First-principles data

| compound | space group | case | theory | remark | defect formation energy [eV] |
|---|---|---|---|---|---|
| cubic Pd7 Rh1 | Fm-3m | neutral boron at an interstitial site, 32-atom supercell, Rh-rich conditions | optB88-vdW | doubtful: it includes the strain energy of another functional's geometry | -0.4 |